Computed values

formula & space group & case & method & remark & result \\
\hline
Si(100)-(2×1) slab with one OH at the same end of every dimer in a row and one H at the opposite end & - & Cl atom (bonded to Sn; Cl-Sn 2.33 Å; one of 3 alike) of intact adsorbed SnCl4, surface coverage 0.85 nm⁻² & r²SCAN ΔSCF on r²SCAN+rVV10 geometries & not checked against measurements; the surface is metastable, as it has a lower form; at best metastable, as a reacted form is lower; less sure, as electrons probably drifted into a level that the hole pulls down & ΔBE(Cl 2p3/2) vs. Cl bonded to Sn in SnCl4(g) -2.42 eV; electronic relaxation part of the chlorine 2p3/2 XPS shift, referenced to Cl attached to Sn in SnCl4 vapour -1.54 eV \\
a free-standing (110) film of 6 cation layers cut from rutile (P42/mnm) GeO2 & - & 2×1 cell, bare, doped with 2 N for O and 1 O vacancy per 36 Å² cell, dopants in the outermost cation layer & r²SCAN+rVV10 & not checked against measurements; the k-mesh can miss a band edge & IP (surface near the dopants) 6.88 eV; VBM depth below the far-side vacuum level 7.20 eV; depth of the conduction band minimum below the vacuum level of the face near the dopants 5.81 eV; electron affinity (EA) at the face farther from the dopants 6.13 eV; calculated band gap (counting any surface states) 1.07 eV \\
rutile SnO2 & - & Os replacing Sn (Os_Sn), M_tot = 3 μ_B at q = +1, M_tot = 2 μ_B at q = 0 & DFT (r2SCAN) & such energies were too low in their lab check & vertical defect-to-conduction-band transition energy, initial charge 0 0.96 eV; vertical emission energy for radiative hole capture at charge state 0 0.82 eV \\
monoclinic HfO2 & - & Nb–Sn complex (Nb_Hf–Sn_Hf), charge +1, atom: O with 1 Sn at 2.07 Å, 1 Nb at 2.08 Å and 1 Hf at 2.10 Å, 2.1 Å from the defect & PBEsol ΔSCF on r²SCAN geometries & such values missed their lab check & O 1s XPS chemical shift vs. the equivalent site in the defect-free crystal 0.40 eV; O 1s XPS chemical shift vs. the mean of all oxygen sites in the defect-free crystal 0.17 eV \\
wurtzite AlN & P63mc & Mg on Al's site next to Zr on Al's site, in its lowest form at each charge & hybrid DFT (HSE06) & not checked against measurements & minimum eigenvalue of the elastic dipole tensor P(q = -1), electron chemical potential at the VBM (positive for a defect that expands the host) 5.0 eV; intermediate principal component of the defect elastic dipole in charge state -1, Fermi energy at the valence-band maximum, positive for a defect that expands the host 26.0 eV; largest elastic dipole eigenvalue at charge -1, Fermi energy at the valence-band maximum (positive if the lattice expands) 27.6 eV \\
polar orthorhombic (Pca21) ZrO2 with Sc on 6.25% of the cation sites and W on 3.12% of the cation sites & - & zero external stress, random alloy modelled by one Zr29Sc2WO64 SQS & r²SCAN+rVV10 & - & effective coordination number of scandium 6.5; average first-shell bond length of Sc 2.152 Å; effective coordination number of zirconium 6.7; average first-shell bond length of Zr 2.144 Å; effective coordination number of tungsten 6.2; average first-shell bond length of W 1.963 Å \\
the reaction Co(CO)2(NO)* → Co(CO)(NO)* + CO* on Al/Co-terminated CoAl(110) & - & - & harmonic transition-state theory on r²SCAN+rVV10//rev-vdW-DF2 & the same calculation in rev-vdW-DF2 missed its lab check on barriers; a ligand is bound by another atom than usual; the energy of spin polarization is rev-vdW-DF2's; the slab's lower magnetic state isn't used & log10 of the site-normalized backward rate constant in s⁻¹ at unit coverages, 300 °C 6.2 \\
amorphous ternary oxide containing indium and zinc in a mole ratio of 1 to 2 & - & O atom (of a hydroxyl; neighbours Zn at 2.09 Å (which has 5 O), In at 2.15 Å (5 O), In at 2.16 Å (5 O); H at 0.995 Å; 0.99 Å from the defect) at interstitial H (charge -1; as a hydroxyl; nearest metals Zn at 2.2 Å, Zn at 2.5 Å, Zn at 2.6 Å, In at 2.8 Å and In at 2.9 Å) & DFT (r2SCAN) & not checked against measurements; a learned potential made the glass; it may ionize in a larger cell; metals trap two of the electrons, and in HSE06 such forms are almost never as stable as charge +1; without the cell's charged background, about 0.2 eV higher per unit of positive charge; with the core hole its sign may differ & initial-state ΔBE(O 1s) vs. the O mean in the defect-free film 0.45 eV; O 1s binding energy shift without final-state effects, relative to the same atom in the absence of the defect 0.39 eV \\
the reaction AlBrI* → AlBr* + I* on Al-terminated D023-ZrAl3(110) & - & - & harmonic transition-state theory on optB88-vdW//rev-vdW-DF2 & the same calculation in rev-vdW-DF2 missed its lab check on barriers & log10 k_fwd (s⁻¹) at 200 °C 10.9; log10 k_fwd (s⁻¹) at 300 °C 11.2; log10 k_fwd (s⁻¹) at 400 °C 11.4; log10 of the site-normalized backward rate constant in s⁻¹ at unit coverages, 300 °C 11.6 \\
reaction Rh(hfac)(CO)2* → Rh(hfac)(CO)* + CO* on Rh(111) precovered with 5.7 CO per nm² & - & 1.57 nm² cell, hfac: hexafluoroacetylacetonate & RPBE//rev-vdW-DF2 & the reactant is unbound in this method, so this means little; the top lies below the separated reactants or products & Ea from the adsorbed reactant -0.04 eV \\
SiHI2 on IrSi(011) (axes b < a < c), Si termination, precovered with 5.1 F per nm² & - & A = 1.57 nm² & optB88-vdW//rev-vdW-DF2 & the same calculation in rev-vdW-DF2 missed its lab check on clean surfaces; an adsorbed state may be short-lived & adsorption energy relative to that on the clean surface (positive = destabilized) 0.07 eV \\
saddle point for the gas-phase MoOCl3 + N2H4 → MoO(NH2NH)Cl2 + HCl protonolysis reaction & - & S = 1/2 pathway & ωB97X-D3(BJ) & - & imaginary frequency magnitude 227 cm-1; r(Cl–H) for the extra bond linking the two reactants 2.14 Å; Mayer bond index of the additional Cl–H bond joining the two reactants 0.18; Hirshfeld charge of the first reactant fragment -0.36 e; total spin population on the atoms of the first reactant 0.97 \\
the reaction HCOOH* → HCOO* + H* on Ru(10-15) precovered with 5.9 C2H5 per nm² & - & 1.35 nm² cell & r²SCAN+rVV10//rev-vdW-DF2 & the same calculation in rev-vdW-DF2 missed its lab check on clean surfaces' barriers; the layer has a lower arrangement that the search missed; the layer rearranges into a higher form than its reference, and a lower one may exist; the search may have missed a lower arrangement of the layer & transition-state energy relative to that on the clean surface, both referenced to the gas phase 0.56 eV \\
amorphous In-Ga-Zn oxide (In:Ga:Zn = 2:1:3) & - & Ga atom (bonded to 4 O; 3.15 Å from the defect) at interstitial H (charge -1; as H on metal; nearest metals Ga at 1.6 Å, In at 1.9 Å, Zn at 2.7 Å, Zn at 3.0 Å and Ga at 3.2 Å) & DFT (r2SCAN) & such values missed their lab check; a learned potential made the glass; usually not the lowest form at this charge & C_Q (e²qQ/h) of ⁷¹Ga 17.6 MHz; EFG asymmetry parameter η 0.60 \\
HfZrO4 & Pc & N at an interstitial site (N_i), M_tot = 0 μ_B at q = +1, M_tot = 1 μ_B at q = 0 & HISS & a lower electronic state was found; one vibration describes it poorly; such values missed their lab check & mean number of phonons emitted (Huang–Rhys factor) on relaxing in charge state +1 from the charge 0 geometry 27; effective vibrational quantum ħΩ at charge +1 along the generalized coordinate Q between charge states +1 and 0 72 meV; mean number of phonons emitted (Huang–Rhys factor) on relaxing in charge state 0 from the charge +1 geometry 100; effective vibrational quantum ħΩ at charge 0 along the generalized coordinate Q between charge states +1 and 0 36 meV \\
Sn_3/β-Si3N4(0001) (bare surface) & - & minimum-energy surface-parallel geometry & r²SCAN+rVV10 & the surface is metastable, as it has a lower form & min. d(Sn–Sn), intracluster 3.41 Å; d_min(N_surf) 2.13 Å; net atomic charge summed over the cluster, Bader method 1.97 e; net Hirshfeld spin moment of the cluster 0.0 μB; cluster–substrate binding energy excluding the relaxation of the detached cluster (positive = bound) 9.09 eV \\
antipolar orthorhombic (Pbca) HfO2 with N on 3.12% of the anion sites and compensating vacancies on 1.56% of the O sites & - & clamped to the polar phase's (111) plane at 0% biaxial strain, in its own lowest orientation, Hf32O61N2 cell & DFT (PBEsol) & not checked against measurements & relative energy with respect to the ferroelectric Pca2_1 film -13.5 meV per formula unit \\
O vacancy near the amorphous La2O3/amorphous SiO2 interface & - & at a depth of 0.5 Å in amorphous La2O3 from interface 1, with 2 La and 1 Si nearest neighbors & hybrid DFT (HSE06) & one site in one model; shallow levels aren't counted; a nearby site is lower; a lower state of another sort isn't counted; a lower structure may be missing & equilibrium charge state for EF = E_VBM of a-La2O3 2 e; defect charge state with the Fermi level at the conduction band edge of amorphous La2O3 0.00 e \\
amorphous indium gallium zinc oxide with an atomic ratio of In:Ga:Zn = 5:1:3 & - & O atom (neighbours Ga at 1.86 Å (which has 4 O), In at 2.11 Å (5 O), In at 2.29 Å (5 O), In at 2.53 Å (6 O); 2.48 Å from the defect) at interstitial H (charge -1; as H on metal; nearest metals Zn at 1.7 Å, In at 1.9 Å, Zn at 2.5 Å, Ga at 2.9 Å and In at 3.2 Å) & LAK on r²SCAN geometries & such values missed their lab check; a learned potential made the glass; usually not the lowest form at this charge & ¹⁷O quadrupole coupling constant (C_Q) 3.98 MHz; EFG asymmetry parameter η 0.82 \\
gaseous IrCp(PMe3) & - & name: (cyclopentadienyl)(trimethylphosphine)iridium & G0W0@ωB97X-D3(BJ)//ωB97X-D3(BJ) & not checked against measurements & ionisation energy of occupied level 7, counted from the highest, degenerate levels grouped 8.1 eV; ionisation energy of occupied level 8, counted from the highest, degenerate levels grouped 8.9 eV; ionisation energy of occupied level 9, counted from the highest, degenerate levels grouped 9.3 eV; ionisation energy of occupied level 10, counted from the highest, degenerate levels grouped 10.1 eV; ionisation energy of occupied level 11, counted from the highest, degenerate levels grouped 10.6 eV; ionisation energy of occupied level 12, counted from the highest, degenerate levels grouped 11.1 eV \\
interstitial H in amorphous Ga-Zn oxide (Ga:Zn = 1:5) & - & 150-atom sample no. 2 & DD-PBE0 + transition-state theory with r²SCAN prefactors & a learned potential made the glass; the activation energy is too high, to judge by measurements & activation energy of diffusion for the defect in the +1 charge state, 100–400 °C 1.66 eV; log₁₀(D₀ / cm² s⁻¹) for charge state +1, 100–400 °C -0.5 \\
amorphous In-Ga-Zn oxide (In:Ga:Zn = 1:2:1) & - & O atom (bonded to 1 In, 1 Ga and 1 Zn; 3.37 Å from the defect) at interstitial H (charge -1; as a hydroxyl; nearest metals Ga at 2.3 Å, Ga at 2.3 Å, Zn at 2.8 Å, Zn at 3.0 Å and In at 3.0 Å) & DFT (r2SCAN) & not checked against measurements; a learned potential made the glass; metals trap two of the electrons, and in HSE06 such forms are almost never as stable as charge +1; includes a lasting rearrangement of the glass; without the cell's charged background, about 0.2 eV higher per unit of positive charge; with the core hole its sign may differ & initial-state ΔBE(O 1s) vs. the O mean in the defect-free film -0.24 eV; O 1s binding energy shift without final-state effects, relative to the same atom in the absence of the defect -0.33 eV \\
Σ3 [1-10]-axis symmetric tilt grain boundary with (112) boundary plane in fcc Ir & - & cutoff 450 eV, 32-site bicrystal, shortest transverse dimension 2.7 Å, GBs spaced 13 Å, strained in tension along the normal at 0 K with transverse lattice vectors frozen & DFT (r2SCAN) & not checked against measurements; usually a few % past an instability & highest normal stress reached in ideal tensile deformation 36.5 GPa \\
bixbyite In2O3 & Ia-3 & Tc on In's site, on the In site with 6 O neighbours at a mean 2.19 Å, net spin 1 μB at charge +3 and 2 μB at charge +2 & DD-r²SCAN & such values missed their lab check & Franck–Condon energy EFC in final charge state +3, from the ground-state geometry of initial charge state +2 0.99 eV; mean number of phonons emitted (Huang–Rhys factor) on relaxing in charge state +3 from the charge +2 geometry 24; effective vibrational quantum ħΩ at charge +3 along the generalized coordinate Q between charge states +3 and +2 37 meV; Franck–Condon energy EFC in final charge state +2, from the ground-state geometry of initial charge state +3 1.09 eV; mean number of phonons emitted (Huang–Rhys factor) on relaxing in charge state +2 from the charge +3 geometry 28; effective vibrational quantum ħΩ at charge +2 along the generalized coordinate Q between charge states +3 and +2 35 meV \\